Calculated properties

- Li4SSe3 in P3m1: HLE16 (remark: doubtful) mean electronic relative permittivity 5.153, long-wavelength refractive index (mean over directions) 2.270
- Ag2AuS4TiTl in P-42m: PBEsol mean electronic relative permittivity 7.327, long-wavelength refractive index (mean over directions) 2.707
- CsS4TlY2 in P-6m2: HLE16 mean electronic relative permittivity 4.717, long-wavelength refractive index (mean over directions) 2.172, birefringence (extraordinary less ordinary index) -0.091
- Al3O7P in R3m: r2SCAN+D4 mean electronic relative permittivity 2.775, long-wavelength refractive index (mean over directions) 1.666, birefringence (extraordinary less ordinary index) -0.010
- BrCl2Cs2IPb in Imm2: PBEsol mean electronic relative permittivity 3.633, long-wavelength refractive index (mean over directions) 1.906
- BiS4Tl2Y in P2/m: PBEsol (remark: doubtful) mean electronic relative permittivity 10.83, long-wavelength refractive index (mean over directions) 3.291
- AlAs3Ga3P in Pmm2, +0.5% biaxial strain in the (001) plane: PBEsol (remark: doubtful) mean electronic relative permittivity 11.93, long-wavelength refractive index (mean over directions) 3.454
- Ca2NbO6Sc in Fm-3m: AK13 mean electronic relative permittivity 4.452, long-wavelength refractive index (mean over directions) 2.110, birefringence (extraordinary less ordinary index) 0.000
- BeHgMg2Te4 in P-42m: LDA (remark: doubtful) mean electronic relative permittivity 8.248, long-wavelength refractive index (mean over directions) 2.872
- CdSSe5Zn5 in Cm, +1.2% shear strain between [001] and [010]: PBEsol (remark: doubtful) mean electronic relative permittivity 7.149, long-wavelength refractive index (mean over directions) 2.674
- PtS4Sn in P-3m1: AK13 mean electronic relative permittivity 8.187, long-wavelength refractive index (mean over directions) 2.861, birefringence (extraordinary less ordinary index) -0.968
- LiSrP in P-6m2: PBEsol (remark: doubtful) mean electronic relative permittivity 8.529, long-wavelength refractive index (mean over directions) 2.921
- Cl6GeK2 in I4/m: r2SCAN+D3(BJ)-ATM mean electronic relative permittivity 2.896, long-wavelength refractive index (mean over directions) 1.702
- AgCl3Na2 in I4/mmm: r2SCAN+D3(BJ)-ATM mean electronic relative permittivity 3.045, long-wavelength refractive index (mean over directions) 1.745, birefringence (extraordinary less ordinary index) -0.043
- CsF5KRb3 in Cm: PBEsol mean electronic relative permittivity 2.193, long-wavelength refractive index (mean over directions) 1.481
- CK2N4Na2Si in Cm: r2SCAN+D4 mean electronic relative permittivity 3.000, long-wavelength refractive index (mean over directions) 1.732